{"formula": "Mn₆ZnGeC₂", "sg": "P4/mmm", "xc": "DFT (LDA)", "lattice constant a [Å]": 3.722, "lattice constant c [Å]": 7.464, "density [g/cm³]": 7.896, "mean distance to the nearest neighbour [Å]": 2.009, "shortest distance from Zn to its first shell of neighbours [Å]": 2.632, "longest distance from Zn to its first shell of neighbours [Å]": 2.685}
{"formula": "Y₈NiIn₃", "sg": "P6₃mc", "xc": "DFT-PBE", "lattice constant a [Å]": 10.46, "lattice constant c [Å]": 6.976}
{"formula": "Rb₆ClBr₅", "sg": "C2/m", "case": "-1% biaxial strain in the (100) plane", "xc": "DFT (r2SCAN)", "lattice constant a [Å]": 11.68, "lattice constant b [Å]": 8.115, "lattice constant c [Å]": 9.063, "density [g/cm³]": 3.863, "mean distance to the nearest neighbour [Å]": 3.487, "shortest distance from Rb to its first shell of neighbours [Å]": 3.461}
{"formula": "manganese ditelluride (MnTe₂)", "sg": "Pa3̄", "xc": "DFT (LDA)", "lattice constant a [Å]": 6.262, "density [g/cm³]": 8.391, "mean distance to the nearest neighbour [Å]": 2.580}